Computed values

a-SiO2 in the dried state (surface concentration of free OH: 1.4/nm²) with Si sites that are strained and exposed, methylsilane adsorbed, 1.45 nm² supercell / r²SCAN+rVV10 (remark: one patch of a glass that a learned potential made; the slab has a lower form) / shortest distance from the molecule's Si to the surface's O 3.29 Å / net Bader charge of the adsorbed molecule 0.02 e
amorphous Al2O3 with 7.2 OH per nm², SiCl4 adsorbed, 1.11 nm² cell / r²SCAN+rVV10 (remark: includes a surface proton's move; one patch of a glass that a learned potential made; the slab has a lower form) / shortest distance from the molecule's Si to the surface's O 1.71 Å / shortest distance from the molecule's Cl to the surface's H 2.11 Å / elongation of the molecule's most stretched Si-Cl bond on adsorption 16 % / net Bader charge of the adsorbed molecule 0.01 e